tetragonal P42/nmc ZrO2 with Lu and Ta substituting 3.12% and 3.12% of the cations, respectively, zero pressure, one Zr30LuTaO64 SQS by r²SCAN+rVV10 -> effective coordination number of lutetium 7.5, average length of bonds to Lu 2.266 Å, effective coordination number of zirconium 6.7, average length of bonds to Zr 2.155 Å, effective coordination number of tantalum 4.4, average length of bonds to Ta 1.940 Å
P42/nmc-phase Hf0.5Zr0.5O2 whose cation sites are 18.8% Lu and whose O sites are 4.69% vacant, the vacancies compensating the dopant, zero pressure, one Hf13Zr13Lu6O61 SQS by r²SCAN+rVV10 (remark: nearer to cubic than to tetragonal) -> effective coordination number of lutetium 7.5, average length of bonds to Lu 2.279 Å, effective coordination number of hafnium 6.7, average length of bonds to Hf 2.138 Å, effective coordination number of zirconium 6.9, average length of bonds to Zr 2.161 Å
monoclinic (P21/c) ZrO2 with Lu on 12.5% of the cation sites and compensating vacancies on 3.12% of the O sites, stress-free, one quasi-random Zr28Lu4O62 cell by r²SCAN+rVV10 -> effective coordination number of lutetium 6.5, average length of bonds to Lu 2.222 Å, effective coordination number of zirconium 6.5, average length of bonds to Zr 2.136 Å, effective coordination number of oxygen 3.4, average length of bonds to O 2.145 Å